Calculations on L12 CrPd$_3$ (shear strain of +6.75% between the [110] and [001] directions) with r2SCAN+rVV10 (remark: not the ground state) yield a magnetic moment of 0.79 μB/atom. With HSE06, we obtain for Li2CrOF5 (space group Cm) a formation enthalpy of -2.60 eV atom⁻¹. With HSE06, we obtain for Hf$_2$ZrIr$_6$Pt$_3$ (space group No. 12) ((001)-plane biaxial strain: -1.5%) an electronic density of states near the Fermi level (within about 0.4 eV) of 0.311 states/eV per atom, a strain energy per atom of 14.93 meV per atom and an average in-plane normal stress (+ tensile, − compressive) of -10.82 GPa. With HSE06+D3(BJ), we obtain for SnPt$_2$S$_4$Se$_2$ (space group No. 156) a formation enthalpy of -0.50 eV atom⁻¹.